According to rev-vdW-DF2, the reaction Ir(acac)(CO)2* → Ir(CH3C(O)CC(CH3)O)(CO)2* + H* on Ir(111) precovered with 23.0 B per nm² (1.61 nm² cell, acac: acetylacetonate) (remark: the layer has a lower arrangement that the search missed; the search may have missed a lower arrangement of the layer) has a C-H bond length in the transition state (breaking bond) of 1.72 angstrom, a TS imaginary mode frequency with a frozen slab (absolute value) of 1235 cm⁻¹, a net atomic Bader charges summed over the adsorbate in the transition state of -1.19 e and a ZPVE correction to the forward barrier height of -0.19 eV.
At the rev-vdW-DF2 level, the reaction Ru(dmpd)2* → Ru(CH3C(CH)CHC(CH2)CH3)(dmpd)* + H* on Ru(0001) precovered with 10.1 H per nm² (1.59 nm² cell, dmpd: 2,4-dimethylpentadienyl) (remark: the search may have missed a lower arrangement of the layer) shows a C-H bond length in the transition state (breaking bond) of 1.54 angstrom, a TS imaginary mode frequency with a frozen slab (absolute value) of 748 cm⁻¹, a net atomic Bader charges summed over the adsorbate in the transition state of -0.12 e and a ZPVE correction to the forward barrier height of -0.14 eV.